Calculations on Pt substituting for In in In2Si2O7 (C2/m) (1 in 6) with SCAN+rVV10 yield a total magnetic moment per cell of 1 μB and a maximum local spin moment of 0.669 μB. With HSE, we obtain for a neutral H interstitial defect in PbFeSr₂O₆ (P2₁/c) (40-atom simulation cell) (remark: not the ground state) an electronic density of states near the Fermi level (within about 0.4 eV) of 0.061 states/eV per atom, a spin polarization ratio near the Fermi energy of 99.99 %, a total magnetic moment per cell of 17 μB and a maximum local spin moment of 3.947 μB. Calculations on I substituting for Se (site 6 of 6) in Hf4SSe6Te (P3m1) (1 in 24) with r2SCAN+D3(BJ)-ATM yield an electronic density of states near the Fermi level (within about 0.4 eV) of 0.211 states/eV per atom. Calculations on Au on the Cu site in Cu₄RbSe₃ (P4/mmm) (1 of 16 replaced) with r2SCAN+SOC (remark: doubtful: it includes the strain energy of another functional's geometry) yield a substitutional energy of 0.62 eV.